{"formula": "Ba4AgCuO6", "sg": "Cmcm", "xc": "r2SCAN", "formation energy [eV/atom]": -2.14}
{"formula": "CuHgGeF6", "sg": "C2", "xc": "HSE06", "theoretical band gap [eV]": 0.00}